crystal & symmetry & system & method & remark & result \\
\hline
decomposition of CH3OH* to CH2OH* + H* over Mo(321) in the presence of coadsorbed cyclopentadienyl (Cp) at 2.4 nm⁻² & - & surface cell area 1.67 nm² & harmonic transition-state theory on optB88-vdW//rev-vdW-DF2 & the same calculation in rev-vdW-DF2 missed its lab check on clean surfaces' barriers; the layer has a lower arrangement that the search missed; any barrier to entering the layer is left out & base-10 logarithm of the reaction probability per incident gas molecule at 300 °C, if not blocked by the layer -5.2 \\
amorphous GaZnO_x (Ga/Zn = 1/5) & - & Zn atom (bonded to 4 O; 3.84 Å from the defect) (the higher in coupling of 2 such) at an O vacancy holding one H (charge -1; as H on metal; the missing O was bonded to 1 Ga and 2 Zn; nearest metals Ga at 1.5 Å, Zn at 1.5 Å, Zn at 1.9 Å, Zn at 3.1 Å and Zn at 3.2 Å) & LAK on r2SCAN geometries & such values missed their lab check; a learned potential made the glass; it may ionize in a larger cell; metals trap two of the electrons, and in HSE06 such forms are almost never as stable as charge +1 & ⁶⁷Zn quadrupolar coupling constant C_Q 32.2 MHz \\
amorphous multicomponent oxide with In, Ga and Zn cations in a mole ratio of 1:1:2 & - & Zn atom (bonded to 4 O; 2.85 Å from the defect) at an O vacancy holding two H (charge +2; as one H on metal and a hydroxyl; the missing O was bonded to 1 In, 1 Ga and 2 Zn; nearest metals Zn at 2.0 Å, Zn at 2.0 Å, In at 2.2 Å, Ga at 2.4 Å and Zn at 3.4 Å) & HSE06 on r2SCAN geometries & such values missed their lab check; a learned potential made the glass & ⁶⁷Zn quadrupolar coupling constant C_Q 31.6 MHz \\
oxidative addition RuCl4(g) + N2H4(g) → Ru(NH2)2Cl4(g) & - & - & transition-state theory with Eckart tunneling on PW6B95-D3(BJ)//ωB97X-D3(BJ) & the same calculation in ωB97M-V missed its lab check on rates; a ground state's spin is unsure; spin-contaminated; needs a change of spin, so may be far slower; may be far slower at low pressure; the pair may be trapped as a complex & log10 of the high-pressure rate constant k∞ (cm³ molecule⁻¹ s⁻¹) on the triplet potential energy surface at T = 100 °C -20.5; log10 of the high-pressure rate constant k∞ (cm³ molecule⁻¹ s⁻¹) on the triplet potential energy surface at T = 200 °C -19.0; log10 of the high-pressure rate constant k∞ (cm³ molecule⁻¹ s⁻¹) on the triplet potential energy surface at T = 300 °C -18.0; log10 of the high-pressure rate constant k∞ (cm³ molecule⁻¹ s⁻¹) on the triplet potential energy surface at T = 400 °C -17.2 \\
the product complex of the gas-phase abstraction Nb(CH3O)5 + O → Nb(CH3O)4(HCHO) + OH & - & triplet & PW6B95-D3(BJ)//ωB97X-D3(BJ) & not checked against measurements & enthalpy minus the summed enthalpies of the isolated reactants, all at 298 K -148.9 kJ mol⁻¹ \\
Rh interstitial in a-GeSe & - & lowest-energy site per supercell, averaged over supercells & HSE06 on r2SCAN geometries & not checked against measurements; a learned potential made the glass & (+3/+1) transition level above the valence band 0.32 eV; (+1/0) donor level above the valence band 0.71 eV \\
neutral Si–O bond hydrolysis in Si(OSiH3)(OH)2–OSiH3 (SiO2 cluster model) in water & - & microsolvated by 6 additional waters, in pure water, associative channel, not the lowest located & ωB97M-V/SMD//B3LYP-D4 & this method missed its lab check & maximum Gibbs energy rise from the reactants or any minimum to a later transition state at 25 °C 78.4 kJ mol⁻¹ \\
bare RuAl(110) & - & ordered monolayer of the alcohol C10H5F17O (R-OH → RO* + ½ H2, R = 1H,1H,2H,2H-perfluorodecyl), 2.66 molecules per nm², 1 per cell & BEEF-vdW on rev-vdW-DF2 geometries & not checked against measurements; r2SCAN+rVV10's magnetism here may be an artefact & SAM formation energy per molecule vs the unfunctionalized surface and gas-phase precursor (negative if exothermic) -1.57 eV; work function of the bare surface 4.91 eV \\
O vacancy near the interface of orthorhombic HfO2(100) on amorphous SiO2 & - & interface 2, 5.7 Å deep in orthorhombic HfO2, Hf coordination 3 & TASK & one site in one model; a nearby site is lower; a lower state of another sort isn't counted; the same calculation in HSE06 missed its lab check & (+2/+1) charge transition level above the VBM of orthorhombic HfO2 3.26 eV \\
zincblende zinc sulfide & - & tantalum at an interstitial site & DD-RSH-CAM & - & d_min(Ta–S), q = +5 2.26 Å; d_min(Ta–S), q = +3 2.53 Å; d_min(Ta–S), q = +2 2.63 Å; d_min(Ta–Zn), q = +1 2.49 Å; d_min(Ta–S), q = -1 2.38 Å \\
diamond-cubic germanium & Fd-3m, no. 227 & substitutional gold atom, at the measured lattice, charge -2, spin 1/2, about Cs symmetry, nucleus: Ge with 4 Ge at 2.45 to 2.46 Å, 4.05 Å from the atom with the most spin, mean of 2 alike & hybrid DFT (HSE06) & sensitive to the k-mesh; the isotropic part lacks core polarization & ⁷³Ge principal hyperfine coupling constant of smallest magnitude -8.99 MHz; intermediate-magnitude principal value of the ⁷³Ge hyperfine tensor -9.24 MHz; largest-magnitude principal value of the ⁷³Ge hyperfine tensor -14.8 MHz \\
alpha-quartz silica & P3_221, no. 154 & oxygen-site sulfur next to lithium at an interstitial site, M_tot = 1 μ_B at q = 0, M_tot = 0 μ_B at q = -1 & DD-r2SCAN & one charge is never the lowest (negative U); such values missed their lab check & emission FWHM at 0 K for electron capture in charge state 0 0.62 eV; emission FWHM at 0 K for hole capture in charge state -1 0.71 eV \\
amorphous GaZnO_x (Ga/Zn = 5/1) & - & O atom (neighbours Ga at 1.79 Å (which has 4 O), Ga at 1.93 Å (5 O), Zn at 2.00 Å (4 O)), defect-free, melt-quenched sample 8, broadened by 1 eV, energy scale aligned to the experimental peak of ZnO & LAK with a full core hole on r2SCAN geometries & not checked against measurements; a learned potential made the glass & absolute height of the 1st of 4 peaks in the oxygen K-edge absorption spectrum 1.21 Mb; cross section at the 2nd of 4 maxima in the O K-edge NEXAFS 0.94 Mb; O K-edge absorption cross section at the 3rd of 4 peaks 0.52 Mb; oxygen K-edge X-ray absorption cross section at peak 4 of 4 0.49 Mb \\
gas-phase dissociative ionization e⁻ + HfI(NMe2)3 → HfI(NMe2)2 + NMe2⁺ (rearranged) + 2 e⁻ & - & - & r2SCAN-D4//ωB97X-D3(BJ) & not checked against measurements & thermodynamic energy threshold E_thr at 0 K 10.03 eV \\
N-decorated Σ13(510)/[001] STGB in bcc-W & - & interstitial dopant, areal concentration 3.91×10¹⁸ m⁻² & DFT (r2SCAN) & the solute changed the boundary's structure & minimum N-W distance 1.96 Å; Bader charge on the nitrogen solute -1.54 e; expansion normal to the boundary relative to the clean boundary 0.10 Å \\
zinc-blende GaAs & F-43m & vacancy of As next to interstitial H, net spin 1 μB at charge -1 and 0 μB at charge -2 & DD-r2SCAN + one-dimensional multiphonon theory with HSE06 coupling & one charge is never the lowest (negative U); the same atoms are lower as another defect; one vibration describes it poorly; from an extrapolated curve; other routes probably dominate; such values missed their lab check badly, and real capture can be far faster & direct NMP hole capture cross section, 300 K, charge state -2 4.2e-21 cm² \\
aqueous cleavage of the Si-O bond of Si(OH)2-O in the ring Si(OH)2O(SiH2O)2 (a cluster model of strained SiO2) by HF2⁻ with NH4⁺ & - & 3 extra explicit H2O, [preassociated etchant] = 1 M, associative mechanism & ωB97M-V/SMD//B3LYP-D4 & this method missed its lab check & maximum Gibbs energy rise from the reactants or any minimum to a later transition state at 25 °C 54.8 kJ mol⁻¹; common logarithm of the transition-state theory (TST) rate per bond per second with 1 molar pre-associated etchant at 25 °C 3.2 \\
In2O3 (amorphous) & - & In atom (bonded to 5 O; 2.94 Å from the defect) at interstitial H (charge -1; as a hydroxyl; nearest metals In at 2.6 Å, In at 2.7 Å, In at 2.9 Å, In at 3.2 Å and In at 3.2 Å) & LAK on r2SCAN geometries & such values missed their lab check, which had only other elements; a learned potential made the glass; metals trap two of the electrons, and in HSE06 such forms are almost never as stable as charge +1; includes a lasting rearrangement of the glass & ¹¹⁵In NMR quadrupolar coupling parameter C_Q 171 MHz \\
Ge dangling bond with three Ge back-bonds in the near-interface region of Ge(001) covered by GeO2 & - & 1.5 Å into the Ge from interface 2, total charge 0, reaction: Ge• + HF → Ge-F + H & HISS & one path at one site in one model; not checked against measurements & asymptotic reaction energy (separated reactants to separated products) 1.29 eV \\
H interstitial near the amorphous Y2O3/amorphous SiO2 interface & - & 3.7 Å deep in the amorphous Y2O3 measured from interface #1, number of bonds: 1 to O for charge +1 e, 3 to Y for charge -1 e & hybrid DFT (HSE06) & one site in one model; a metastable level; includes a wider rearrangement of the stack; the H stays a proton, with its electrons on the stack's own atoms; its depth differs with its charge; this method missed its lab check & defect level (0/-1) above EV of a-SiO2 3.12 eV; trap depth below the conduction band of amorphous SiO2, 0/-1 transition 4.35 eV \\
ordered AlSb0.75As0.25 & P-43m, no. 215 & aluminum-site scandium, atomically ordered alloy & DD-RSH-CAM & - & single stable charge state of the dopant 0.00 e \\
GaN (P63mc) with Sc on 2.78% of the Ga sites (1.2×10²¹ cm⁻³) & - & periodic array of neutral dopants, at the undoped r2SCAN lattice, no spin-orbit coupling & LAK on r2SCAN geometries & the same calculation in HSE06 missed its lab check & theoretical doping-induced change in the separation of the host-like conduction and valence band edges 0.108 eV \\
monoclinic hafnium oxide & - & hafnium-site tin next to hydrogen at an interstitial site, total magnetization (μB): 1 for q = 0, 0 for q = -1, metastable minimum for q = -1 & hybrid DFT (HSE06) & one charge is never the lowest (negative U) & configuration coordinate displacement ΔQ for the 0/-1 transition 1.96 amu^½ Å; largest single-atom relaxation between charge states 0 and -1 0.18 Å \\
clean (111) surface of rhodium & - & band of the in-plane vibration of H bonded to three Rh (the higher in wavenumber of 2 such; 5 modes per cell) at the reacting site before the step SiH3* → SiH2* + H* (earlier: SiH4 dissociates at its bond to H), cell area 1.0 nm² & rev-vdW-DF2 & such values missed their lab check in r2SCAN+rVV10; two H had left the Si atom beforehand, which the equation doesn't show & ω_harm (intensity-weighted mean) 726 1/cm \\